Compound & Case & Functional & Quadrupole coupling constant e²qQ/h of ⁷⁵As [MHz] & ∫(ρ↑ − ρ↓) dV over the atom's Voronoi cell [electrons] \\
\hline
gallium monoarsenide (GaAs) & (Te(As)–Ga(As)) defect complex, charge 0, spin 1/2, about Cs symmetry, nucleus: As with 4 Ga at 2.43 to 2.49 Å, 3.96 Å from the atom with the most spin, mean of 2 alike & DD-PBE0 on HSE06 geometries & -20.8 & 0.027 \\